DFT results

r2SCAN shifted to the HSE06 gap predicts that copper niobium sulfide (CuNbS2) (P63/mmc) has a computed offset of the absorption onset above the band gap of 0.88 eV, an absorption threshold for vertical transitions at α = 10 μm⁻¹ of 1.53 eV, a 589 nm absorption coefficient due to k-conserving transitions of 25 per μm and a η_max of an ideal 0.5 μm thick solar cell (direct transitions only) of 6.9 %.
r2SCAN shifted to the HSE06 gap gives Li2CoAgH6 (P-3m1) a computed offset of the absorption onset above the band gap of 0.87 eV, an absorption threshold for vertical transitions at α = 10 μm⁻¹ of 4.35 eV, a 589 nm absorption coefficient due to k-conserving transitions of 0.00 per μm and a η_max of an ideal 0.5 μm thick solar cell (direct transitions only) of 1.6 %.